{"formula": "monoclinic hafnia", "sg": "P2₁/c, no. 14", "case": "point defect Tiᵢ, net spin 0 μB at charge 0 and 1 μB at charge -1", "xc": "HSE06", "remark": "the spin is unsure; a lower electronic state was found; from an extrapolated curve; such values missed their lab check", "E_rel (q = -1, from the q = 0 geometry) [eV]": 1.10, "S (q = -1, from the q = 0 geometry)": 41}
{"formula": "diamond cubic silicon", "case": "Feᵢ-Hᵢ pair, net spin 2 μB at charge +1 and 3 μB at charge 0, in a metastable form at charge 0", "xc": "HISS", "remark": "such values missed their lab check", "E_rel (q = +1, from the q = 0 geometry) [eV]": 0.45, "E_rel (q = 0, from the q = +1 geometry) [eV]": 0.52}
{"formula": "β-silicon nitride", "case": "point defect Feᵢ, net spin 3 μB at charge -1 and 2 μB at charge -2, in a metastable form at charge -2", "xc": "r²SCAN", "remark": "such values missed their lab check", "E_rel (q = -1, from the q = -2 geometry) [eV]": 0.81, "S (q = -1, from the q = -2 geometry)": 27, "effective phonon energy ħΩ in charge state -1, along the -1/-2 configuration coordinate [meV]": 24, "E_rel (q = -2, from the q = -1 geometry) [eV]": 0.68, "S (q = -2, from the q = -1 geometry)": 21, "effective phonon energy ħΩ in charge state -2, along the -1/-2 configuration coordinate [meV]": 25}
{"formula": "α-quartz silicon dioxide", "case": "S_{O}-v_{O} pair, net spin 1 μB at charge -1 and 0 μB at charge -2, in a metastable form at charge -1", "xc": "r²SCAN", "remark": "the same atoms are lower as another defect; it has rearranged away from the named sites; from an extrapolated curve; such values missed their lab check", "E_rel (q = -2, from the q = -1 geometry) [eV]": 2.03}